Simulation summary

| formula | space group | case | functional | remark | result |
|---|---|---|---|---|---|
| CaNi2Si | #194 | - | DFT (r2SCAN) | not checked against measurements | Si s contribution to the projected density of states at the Fermi level 1 %; Si p contribution to the projected density of states at the Fermi level 22 %; Si d contribution to the projected density of states at the Fermi level 1 % |
| CH2N* ⟶ CH2* + N* at the Ni-terminated (100) facet of δ-phase Ni2Si (lattice constants b < a < c) | - | - | harmonic transition-state theory on r2SCAN+rVV10//rev-vdW-DF2 | the same calculation in rev-vdW-DF2 missed its lab check on barriers | lg(k_fwd/s⁻¹) at 200 °C -2.0; lg(k_fwd/s⁻¹) at 300 °C 0.5; lg(k_fwd/s⁻¹) at 400 °C 2.2; log10 of the reverse rate coefficient in s⁻¹ per surface site at 300 °C, for unit coverages of the reacting species 3.7 |
| amorphous InGaZnO4 | - | Zn atom (bonded to 3 O; 2.26 Å from the defect) at interstitial H (charge -1; as H on metal; nearest metals In at 1.9 Å, Zn at 2.1 Å, Ga at 2.1 Å, Zn at 2.3 Å and In at 3.1 Å) | DFT (r2SCAN) | not checked against measurements; a learned potential made the glass; usually not the lowest form at this charge; without the cell's charged background, about 0.2 eV higher per unit of positive charge; with the core hole its sign may differ | initial-state Zn 1s core-level shift (CLS) from the mean Zn binding energy in the defect-free film 0.68 eV; initial-state ΔBE(Zn 1s) vs. the same atom without the defect -0.12 eV |
| Ru(0001) with 1.0 O per nm² on its terrace | - | etch step *RuO + *O → RuO2(g) (the Ru is an adatom, and takes O from the terrace), 1.01 nm² cell | r2SCAN+rVV10 | not checked against measurements; a structure isn't fully relaxed | ΔEr for forming the adsorbed products, before they desorb 0.46 eV; reaction energy to the adsorbed product in its lowest form found 0.28 eV |